DFT results

Within r2SCAN+U, Zn₂V₃O₈ in P1̄ is found to have an electron density of states mass of 6.8 m_e, an effective density of conduction states at 300 K of 4.5e+20 per cm³, a distance to the next conduction band of its spin of 0.08 eV, a hole mass of 4.3 m_e, a hole density of states mass of 4.9 m_e and an effective density of valence states at 300 K of 2.7e+20 per cm³.
Within DFT-r2SCAN, NaTaF₆ in Fm3̄m is found to have an electron density of states mass of 32 m_e, an effective density of conduction states at 300 K of 4.5e+21 per cm³, a distance to the next conduction band of 0.00 eV, a hole mass of 7.6 m_e, a hole density of states mass of 25 m_e and an effective density of valence states at 300 K of 3.1e+21 per cm³.
Within r2SCAN+U, Ca₃Fe₄V₆O₂₄ in P1̄ is found to have an electron density of states mass of 15 m_e, an effective density of conduction states at 300 K of 1.5e+21 per cm³, a distance to the next conduction band of its spin of 0.01 eV, a hole mass of 20 m_e, a hole density of states mass of 17 m_e and an effective density of valence states at 300 K of 1.7e+21 per cm³.
Within DFT-r2SCAN, TlIO₄ in I4₁/a is found to have an electron density of states mass of 2.1 m_e, an effective density of conduction states at 300 K of 7.5e+19 per cm³, a distance to the next conduction band of 0.52 eV, a hole mass of 3.8 m_e, a hole density of states mass of 8.5 m_e and an effective density of valence states at 300 K of 6.2e+20 per cm³.
Li2Ni3F8 in C2/m was studied in r2SCAN+U, where its electron density of states mass equals 11 m_e, its effective density of conduction states at 300 K equals 8.7e+20 per cm³, its distance to the next conduction band of its spin equals 0.00 eV, its distance to the conduction bottom of the other spin equals 0.70 eV, its hole mass equals 4.8 m_e and its hole density of states mass equals 3.2 m_e.
Within r2SCAN+rVV10, P₄O₆ in P2₁/m is found to have an electron density of states mass of 2.7 m_e, an effective density of conduction states at 300 K of 1.1e+20 per cm³, a distance to the next conduction band of 0.10 eV, a hole mass of 5.1 m_e, a hole density of states mass of 9.5 m_e and an effective density of valence states at 300 K of 7.4e+20 per cm³.
Within DFT-r2SCAN, Ca₇RhN₆ in Ibam is found to have an electron density of states mass of 8.7 m_e, an effective density of conduction states at 300 K of 6.5e+20 per cm³, a distance to the next conduction band of its spin of 0.00 eV, a hole mass of 3.9 m_e, a hole density of states mass of 8.4 m_e and an effective density of valence states at 300 K of 6.1e+20 per cm³.
Within DFT-r2SCAN, Ba2Pu2O7 in Imma is found to have an electron density of states mass of 19 m_e, an effective density of conduction states at 300 K of 2.1e+21 per cm³, a distance to the next conduction band of its spin of 0.05 eV, a hole mass of 8.3 m_e, a hole density of states mass of 7.8 m_e and an effective density of valence states at 300 K of 5.5e+20 per cm³.
C₁₀H₈AgN₃O₂ in P2/c was studied in r2SCAN+rVV10, where its electron density of states mass equals 4.2 m_e, its effective density of conduction states at 300 K equals 2.2e+20 per cm³, its distance to the next conduction band equals 0.05 eV, its hole mass equals 2.3 m_e, its hole density of states mass equals 4.5 m_e and its effective density of valence states at 300 K equals 2.4e+20 per cm³.
Within DFT-r2SCAN, Rb₃Am(PO₄)₂ in P3̄m1 is found to have an electron density of states mass of 16 m_e, an effective density of conduction states at 300 K of 1.6e+21 per cm³, a distance to the next conduction band of its spin of 2.55 eV, a hole mass of 29 m_e, a hole density of states mass of 18 m_e and an effective density of valence states at 300 K of 2e+21 per cm³.
Yb₆IrO₁₂ in R3̄ was studied in DFT-r2SCAN, where its electron density of states mass equals 6.7 m_e, its effective density of conduction states at 300 K equals 4.4e+20 per cm³, its distance to the next conduction band of its spin equals 0.00 eV, its distance to the conduction bottom of the other spin equals 3.15 eV, its hole mass equals 3.9 m_e and its hole density of states mass equals 2.6 m_e.
BaLuCo₄O₇ in Pna2₁ was studied in r2SCAN+U, where its electron density of states mass equals 9.3 m_e, its effective density of conduction states at 300 K equals 7.1e+20 per cm³, its distance to the next conduction band of its spin equals 0.00 eV, its distance to the conduction bottom of the other spin equals 1.78 eV, its hole mass equals 13 m_e and its hole density of states mass equals 8.2 m_e.
LiCu₅Br₆ in P3m1 was studied in r2SCAN+rVV10, where its electron density of states mass equals 0.32 m_e, its effective density of conduction states at 300 K equals 4.5e+18 per cm³, its distance to the next conduction band equals 0.56 eV, its hole mass equals 2.0 m_e, its hole density of states mass equals 3.1 m_e and its effective density of valence states at 300 K equals 1.4e+20 per cm³.
ordered TiBr₁.₅Cl₁.₅ in Pm was studied in r2SCAN+U+rVV10, where its electron density of states mass equals 16 m_e, its effective density of conduction states at 300 K equals 1.6e+21 per cm³, its distance to the next conduction band of its spin equals 0.00 eV, its hole mass equals 3.0 m_e, its hole density of states mass equals 7.5 m_e and its effective density of valence states at 300 K equals 5.2e+20 per cm³.
KNaTeBr₆ in P312 was studied in r2SCAN+rVV10, where its electron density of states mass equals 3.2 m_e, its effective density of conduction states at 300 K equals 1.4e+20 per cm³, its distance to the next conduction band equals 0.13 eV, its hole mass equals 5.3 m_e, its hole density of states mass equals 6.8 m_e and its effective density of valence states at 300 K equals 4.5e+20 per cm³.
Within r2SCAN+rVV10, MgHg2Cd2Se5 in I-4m2 is found to have an electron density of states mass of 0.075 m_e, an effective density of conduction states at 300 K of 5.2e+17 per cm³, a distance to the next conduction band of 2.02 eV, a hole mass of 0.80 m_e, a hole density of states mass of 1.8 m_e and an effective density of valence states at 300 K of 5.9e+19 per cm³.
Within r2SCAN+U+rVV10, RbMn₂PuCl₈ in R32 is found to have an electron density of states mass of 25 m_e, an effective density of conduction states at 300 K of 3.1e+21 per cm³, a distance to the next conduction band of its spin of 0.00 eV, a distance to the conduction bottom of the other spin of 1.56 eV, a hole density of states mass of 15 m_e and an effective density of valence states at 300 K of 1.4e+21 per cm³.
Within r2SCAN+U, MnIn₂F₈ in C2/m is found to have an electron density of states mass of 0.51 m_e, an effective density of conduction states at 300 K of 9.1e+18 per cm³, a distance to the next conduction band of its spin of 2.17 eV, a hole mass of 10 m_e, a hole density of states mass of 7.7 m_e and an effective density of valence states at 300 K of 5.4e+20 per cm³.
Within r2SCAN+rVV10, C₄H₁₄N₂O₁₆Se₆Zn₂ in P1̄ is found to have an electron density of states mass of 4.9 m_e, an effective density of conduction states at 300 K of 2.7e+20 per cm³, a distance to the next conduction band of 0.35 eV, a hole mass of 6.9 m_e, a hole density of states mass of 8.0 m_e and an effective density of valence states at 300 K of 5.7e+20 per cm³.
Rb₂HfSe₃ in Cmcm was studied in r2SCAN+rVV10, where its electron density of states mass equals 1.3 m_e, its effective density of conduction states at 300 K equals 3.9e+19 per cm³, its distance to the next conduction band equals 0.91 eV, its hole mass equals 0.60 m_e, its hole density of states mass equals 1.5 m_e and its effective density of valence states at 300 K equals 4.5e+19 per cm³.
GaAsO₃ in R3m was studied in DFT-r2SCAN, where its electron density of states mass equals 0.38 m_e, its effective density of conduction states at 300 K equals 5.8e+18 per cm³, its distance to the next conduction band equals 2.05 eV, its hole mass equals 1.8 m_e, its hole density of states mass equals 1.9 m_e and its effective density of valence states at 300 K equals 6.5e+19 per cm³.
GdTa₃O₉ in P1̄ was studied in DFT-r2SCAN, where its electron density of states mass equals 0.96 m_e, its effective density of conduction states at 300 K equals 2.4e+19 per cm³, its distance to the next conduction band of its spin equals 0.02 eV, its hole mass equals 5.2 m_e, its hole density of states mass equals 4.5 m_e and its effective density of valence states at 300 K equals 2.4e+20 per cm³.
Li2GdScF8 in I-4 was studied in DFT-r2SCAN, where its electron density of states mass equals 29 m_e, its effective density of conduction states at 300 K equals 4e+21 per cm³, its distance to the next conduction band of its spin equals 0.00 eV, its distance to the conduction bottom of the other spin equals 0.23 eV, its hole mass equals 17 m_e and its hole density of states mass equals 14 m_e.
Rb₃HgNp₂O₉ in P3̄m1 was studied in DFT-r2SCAN, where its electron density of states mass equals 26 m_e, its effective density of conduction states at 300 K equals 3.3e+21 per cm³, its distance to the next conduction band of its spin equals 0.73 eV, its distance to the conduction bottom of the other spin equals 0.05 eV, its hole density of states mass equals 24 m_e and its effective density of valence states at 300 K equals 3e+21 per cm³.
Within r2SCAN+rVV10, C8H4N4O2Pb in C2221 is found to have an electron density of states mass of 11 m_e, an effective density of conduction states at 300 K of 9.6e+20 per cm³, a distance to the next conduction band of 0.00 eV, a hole mass of 2.7 m_e, a hole density of states mass of 8.9 m_e and an effective density of valence states at 300 K of 6.6e+20 per cm³.
Within r2SCAN+rVV10, Ca₃MgBr₈ in R3̄m is found to have an electron density of states mass of 0.52 m_e, an effective density of conduction states at 300 K of 9.4e+18 per cm³, a distance to the next conduction band of 0.47 eV, a hole mass of 1.2 m_e, a hole density of states mass of 1.7 m_e and an effective density of valence states at 300 K of 5.6e+19 per cm³.
Within r2SCAN+U, ScCrTaO₆ in P4₂nm is found to have an electron density of states mass of 6.9 m_e, an effective density of conduction states at 300 K of 4.6e+20 per cm³, a distance to the next conduction band of its spin of 0.00 eV, a distance to the conduction bottom of the other spin of 1.76 eV, a hole mass of 2.1 m_e and a hole density of states mass of 1.7 m_e.
CePH in P6₃/mmc was studied in DFT-r2SCAN, where its electron density of states mass equals 2.1 m_e, its effective density of conduction states at 300 K equals 7.5e+19 per cm³, its distance to the next conduction band equals 0.19 eV, its hole mass equals 1.0 m_e, its hole density of states mass equals 0.96 m_e and its effective density of valence states at 300 K equals 2.3e+19 per cm³.
Within r2SCAN+rVV10, Ba8As4OF2 in I4/mmm is found to have an electron density of states mass of 0.94 m_e, an effective density of conduction states at 300 K of 2.3e+19 per cm³, a distance to the next conduction band of 0.23 eV, a hole mass of 0.53 m_e, a hole density of states mass of 1.1 m_e and an effective density of valence states at 300 K of 2.8e+19 per cm³.
KAg₂GaF₆ in P2₁/c was studied in DFT-r2SCAN, where its electron density of states mass equals 0.52 m_e, its effective density of conduction states at 300 K equals 9.3e+18 per cm³, its distance to the next conduction band equals 2.13 eV, its hole mass equals 9.7 m_e, its hole density of states mass equals 10 m_e and its effective density of valence states at 300 K equals 7.9e+20 per cm³.
Within DFT-r2SCAN, KBa₂Ta₃O₁₀ in P4/mmm is found to have an electron density of states mass of 0.87 m_e, an effective density of conduction states at 300 K of 2e+19 per cm³, a distance to the next conduction band of 0.64 eV, a hole mass of 2.2 m_e, a hole density of states mass of 4.0 m_e and an effective density of valence states at 300 K of 2e+20 per cm³.
C20H14CuO10 in P-1 was studied in r2SCAN+rVV10, where its electron density of states mass equals 8.5 m_e, its effective density of conduction states at 300 K equals 6.2e+20 per cm³, its distance to the next conduction band of its spin equals 0.34 eV, its distance to the conduction bottom of the other spin equals 0.42 eV, its hole mass equals 40 m_e and its hole density of states mass equals 8.7 m_e.